Calculations on CH$_{2}$/a-HfO$_{2}$ with 6.7 surface OH groups per nm² (molecular adsorption, coverage 0.84 nm⁻²) with ωB97M-V//r2SCAN+rVV10 (remark: not checked against measurements; one small patch, and a learned potential made the glass; at best metastable, as a reacted form is lower in r2SCAN+rVV10; a bond of the surface opens) yield a ΔE$_{ads}$ (negative means binding) of -2.61 eV.

Calculations on SiF$_{2}$ adsorbed on the Si-terminated (10-11) surface of hexagonal MoSi$_{2}$ with optB88-vdW//rev-vdW-DF2 (remark: the same calculation in rev-vdW-DF2 missed its lab check) yield a binding energy to the surface (negative if bound) of -2.11 eV and a formation energy (gas-phase references: HF, SiH$_{4}$, H$_{2}$) of -3.30 eV.

Calculations on Sn(iPr)(NMe2)3 adsorbed on α-cristobalite SiO2(101) with 4.9 single silanols per nm² (molecular adsorption, coverage 0.61 nm⁻²) with RPBE-D3//r2SCAN+rVV10 (remark: the same calculation in r2SCAN+rVV10 missed its lab check; at best metastable, as a reacted form is lower in r2SCAN+rVV10) yield a ΔE$_{ads}$ (negative means binding) of -1.10 eV.

Calculations on SiH$_{2}$Cl$_{2}$ on O-terminated TiN(111), with 1 ML O in the next-layer N sites and 1/3 of the O atoms capped by H (molecular adsorption, coverage 1.08 nm⁻²) with rev-vdW-DF2 (remark: not checked against measurements; an idealized termination) yield a ΔE$_{ads}$ (negative means binding) of -0.43 eV.

Calculations on imidazole adsorbed on Mo(110), with half a layer of O in threefold hollows (2×1) (molecular adsorption, coverage 0.89 nm⁻²) with r2SCAN+rVV10 (remark: not checked against measurements; at best metastable, as a reacted form is lower in r2SCAN+rVV10) yield a ΔE$_{ads}$ (negative means binding) of -1.44 eV.

With r2SCAN+rVV10//rev-vdW-DF2, we obtain for SiFI₃* on Si-terminated C54-TiSi₂(111) (remark: the same calculation in rev-vdW-DF2 missed its lab check) a binding energy to the surface (negative if bound) of -0.63 eV and a ΔE$_{form}$ (ref. HF(g), SiH$_{4}$(g), HI(g), H$_{2}$(g)) of -3.95 eV.

Calculations on SiH$_{3}$CH$_{3}$/δ-Ni$_{2}$Si(100) (Ni-terminated, axes b < a < c) with RPBE//rev-vdW-DF2 (remark: the same calculation in rev-vdW-DF2 missed its lab check) yield a binding energy to the surface (negative if bound) of -1.05 eV and a formation energy (gas-phase references: CH$_{4}$, SiH$_{4}$, H$_{2}$) of -0.73 eV.

Calculations on HF on unpassivated amorphous InGaZnO$_{4}$ (molecular adsorption, coverage 0.86 nm⁻²) with r2SCAN+rVV10 (remark: not checked against measurements; one small patch, and a learned potential made the glass; at best metastable, as a reacted form is lower in r2SCAN+rVV10) yield a ΔE$_{ads}$ (negative means binding) of -0.91 eV.

With rev-vdW-DF2//r2SCAN+rVV10, we obtain for atomic O adsorbed on fluorinated rutile TiO2(110), with 5.2 terminal F and 5.2 bridging F per nm² (surface concentration 0.87E14 cm-2) (remark: not checked against measurements; depends on the slab's thickness; the surface is metastable, as it has a lower form) a ΔE$_{ads}$ (negative means binding) of -1.62 eV and an E(adsorbate/surface) − E(surface) − ½E(O$_{2}$) of 1.46 eV.

Calculations on Si-terminated PtSi(011) slab (axes b < a < c) carrying adsorbed Pt(CH$_{2}$CHCH$_{2}$)$_{2}$ with optB88-vdW//rev-vdW-DF2 (remark: the same calculation in rev-vdW-DF2 missed its lab check) yield a binding energy to the surface (negative if bound) of -3.94 eV and a formation energy referenced to solid Pt and gas-phase CH$_{4}$ and H$_{2}$ of 3.63 eV.

Calculations on SiMeCl3 adsorbed on bare Ge(100), with buckled dimers (p(2×2)) (molecular adsorption, coverage 0.78 nm⁻²) with ωB97M-V//r2SCAN+rVV10 (remark: the same calculation in r2SCAN+rVV10 missed its lab check; at best metastable, as a reacted form is lower in r2SCAN+rVV10) yield a ΔE$_{ads}$ (negative means binding) of -0.61 eV.

Calculations on W(110) with adsorbed CH$_{3}$C(CH$_{2}$)CH$_{3}$ with RPBE//rev-vdW-DF2 (remark: the same calculation in rev-vdW-DF2 missed its lab check) yield a binding energy to the surface (negative if bound) of -0.50 eV and a formation energy ΔE$_{f}$ with respect to gaseous CH$_{4}$ and H$_{2}$ of 3.18 eV.

Calculations on MoO$_{2}$Cl$_{2}$ adsorbed on the bare (100) facet of Cu (molecular adsorption, coverage 0.99 nm⁻²) with r2SCAN+rVV10 (remark: this method missed its lab check; at best metastable, as a reacted form is lower in r2SCAN+rVV10) yield a ΔE$_{ads}$ (negative means binding) of -2.10 eV.

With r2SCAN+rVV10//rev-vdW-DF2, we obtain for HF(ads) on IrAl(110) with Al/Ir termination (remark: the same calculation in rev-vdW-DF2 missed its lab check) a binding energy to the surface (negative if bound) of -0.31 eV.

With RPBE-D3//r2SCAN+rVV10, we obtain for SiMe3Cl adsorbed on bare wurtzite ZnO(10-10) (coverage 0.75 per nm², intact) (remark: not checked against measurements; at best metastable, as a reacted form is lower in r2SCAN+rVV10) a ΔE$_{ads}$ (negative means binding) of -0.85 eV.

With r2SCAN+rVV10//rev-vdW-DF2, we obtain for AlH3 adsorbed on Rh(111) (remark: the same calculation in rev-vdW-DF2 missed its lab check; the slab's lower magnetic state isn't used) a binding energy to the surface (negative if bound) of -4.24 eV and a formation energy with respect to solid Al and gas-phase H$_{2}$ of -2.69 eV.

With RPA+rSE@PBEsol//r2SCAN+rVV10, we obtain for NH$_{3}$ on Si(111) whose top Si atoms each carry one CH$_{3}$ (molecular adsorption, coverage 0.87 nm⁻²) (remark: not checked against measurements) a ΔE$_{ads}$ (negative means binding) of -0.12 eV.

Calculations on O$_{2}$ adsorbed on the clean α-Al$_{2}$O$_{3}$(0001) surface (molecular adsorption, coverage 0.73 nm⁻²) with rev-vdW-DF2//r2SCAN+rVV10 (remark: not checked against measurements) yield a ΔE$_{ads}$ (negative means binding) of -0.27 eV.

With r2SCAN+rVV10, we obtain for BuSH adsorbed on 4H-SiC(0001), with one OH on each top Si atom (molecular adsorption, coverage 1.02 nm⁻²) (remark: not checked against measurements; an idealized termination) a ΔE$_{ads}$ (negative means binding) of -0.54 eV.

With ωB97M-V//r2SCAN+rVV10, we obtain for atomic H adsorbed on a free monolayer of MoS2, with one top S in 16 missing (coverage 0.72 per nm²) (remark: not checked against measurements) a ΔE$_{ads}$ (negative means binding) of -3.03 eV and an E(adsorbate/surface) − E(surface) − ½E(H$_{2}$) of -0.68 eV.

With rev-vdW-DF2, we obtain for CH$_{3}$CH(CH$_{3}$)CH$_{3}$(ads) on CoAl(110) with Al/Co termination (remark: this method missed its lab check) a binding energy to the surface (negative if bound) of -0.47 eV and a formation energy ΔE$_{f}$ with respect to gaseous CH$_{4}$ and H$_{2}$ of 1.42 eV.

With RPBE-D3//r2SCAN+rVV10, we obtain for MoCl$_{5}$ adsorbed on a bare MgO(100) slab (molecular adsorption, coverage 0.71 nm⁻²) (remark: not checked against measurements; a bond of the surface opens) a ΔE$_{ads}$ (negative means binding) of -2.91 eV.

Calculations on the surface species Al(C$_{2}$H$_{5}$)$_{2}$(pentane-2,4-dionato) on aluminum/nickel-terminated NiAl(110) (acac: acetylacetonate) with optB88-vdW//rev-vdW-DF2 (remark: the same calculation in rev-vdW-DF2 missed its lab check) yield a binding energy to the surface (negative if bound) of -1.14 eV and an energy of formation from Al(s), CH$_{4}$(g), H$_{2}$O(g) and H$_{2}$(g) of 4.70 eV.

With RPBE-D3//r2SCAN+rVV10, we obtain for HfCp(NMe2)3 adsorbed on bare Si0.5Ge0.5(100), with buckled dimers (p(2×2)) (coverage 0.82 per nm², intact) (remark: the same calculation in r2SCAN+rVV10 missed its lab check; partly dissociated, with a bond stretched by over 18%; one random arrangement of the alloy; at best metastable, as a reacted form is lower in r2SCAN+rVV10) a ΔE$_{ads}$ (negative means binding) of -1.63 eV.